Computed values

| compound | system | theory | remark | result |
|---|---|---|---|---|
| OH-covered amorphous SiO2 (4.1 nm⁻²) | etch step (*O)2SiF2 + HF(g) → (*O)SiF3 + *OH (HF breaking the Si-O back bond, with a neighbouring group of the surface as the proton's relay; once the site has reacted with 1 HF), one Si at the site coordinated before the step to F at 1.57 and 1.57 Å and O at 1.61 and 1.61 Å, 1.45 nm² simulation cell | r²SCAN+rVV10 | one patch of a glass that a learned potential made; one site of one small amorphous model; the surface is metastable, as it has a lower form | Bader charge of the reacting Si atom at the transition state 3.38 e; Bader charge of the reacting F atom at the transition state -0.88 e |
| bare (0001) surface of β-Si3N4 | reaction Hf(NEtMe)4 → Hf(NEtMe)3* + NEtMe* (dissociative adsorption), 1.50 nm² supercell | r²SCAN+rVV10 | - | Bader charge of the reacting Si atom at the transition state 3.17 e; Bader charge of the reacting Hf atom at the transition state 2.40 e |